{"compound": "the reaction AlH(N(CH3)3)* → Al(N(CH3)3)* + H* on Al/Sc-terminated Al3Sc(111)", "method": "harmonic transition-state theory on r2SCAN+rVV10//rev-vdW-DF2", "remark": "the same calculation in rev-vdW-DF2 missed its lab check on barriers", "log10 kf(200 °C) in s⁻¹": 11.7, "log10 kf(300 °C) in s⁻¹": 11.9, "log10 kf(400 °C) in s⁻¹": 12.1, "log₁₀(k_−1/s⁻¹), reverse step, per site with θ = 1 for each reacting adsorbate, T = 300 °C": 7.7}
{"compound": "cyclo[C(C(CH₂)(CH₃))CHCHC(CH₃)CHCH](ads) + O(ads) → cyclo[C(C(CH)(CH₃))CHCHC(CH₃)CHCH](ads) + OH(ads) on Ru(0001)", "method": "harmonic transition-state theory on optB88-vdW//rev-vdW-DF2", "remark": "the same calculation in rev-vdW-DF2 missed its lab check on barriers", "base-10 logarithm of the per-site forward rate constant in s⁻¹ at 200 °C and unit coverages": -2.8, "base-10 logarithm of the per-site forward rate constant in s⁻¹ at 300 °C and unit coverages": 0.0, "base-10 logarithm of the per-site forward rate constant in s⁻¹ at 400 °C and unit coverages": 2.0, "log₁₀(k_−1/s⁻¹), reverse step, per site with θ = 1 for each reacting adsorbate, T = 300 °C": 4.0}